Simulation summary

According to r2SCAN, rhombohedral MoO6V3 (R3, rhombohedral) (remark: doubtful) has a heat of formation of -2.42 eV atom⁻¹.
At the rVV10 level, monoclinic PoSe4Te (P2/m, monoclinic) (shear strain of +3.6% between the [100] and [010] directions) shows a lowest ω_opt(Γ) (< 0 if imaginary) of 16.01 1/cm.